Simulation summary

We ran HSE06-D3//r2SCAN+rVV10 on SiMe3F adsorbed on bare monoclinic ZrO2(-111) (molecularly adsorbed at 0.75 per nm²) (remark: not checked against measurements; at best metastable, as a reacted form is lower in r2SCAN+rVV10) and found that its Ead (negative values indicate attraction to the surface) is -1.14 eV.

We ran rev-vdW-DF2 on an ordered monolayer of the phosphonic acid C10H6F17O3P (R-PO(OH)2 → RPO3H* + ½ H2, R = 1H,1H,2H,2H-perfluorodecyl) on bare WC(0001), ending in W (surface density 3.42 molecules per nm², 1 in each cell) and found that its count of tail torsion angles in the gauche state is 0 per cell, its average number of bonds to the surface is 3 per molecule and its average adsorbate–substrate bond length d(O–W) is 2.26 Å.